DFT results

At the GGA-PBEsol level, triclinic Al1 Nb1 W10 in P-1 shows a ΘD (elastic) of 364.2 K.

According to GGA-PBEsol, monoclinic magnesium niobate in C2/m has a ΘD (elastic) of 460.6 K.

At the HSE level, tetragonal Ru1 Ta2 Zr1 in P4mm shows a ΘD (elastic) of 338.2 K.

At the HSE level, tetragonal Al1 Rh2 Zn1 in P4/mmm shows a ΘD (elastic) of 471.6 K.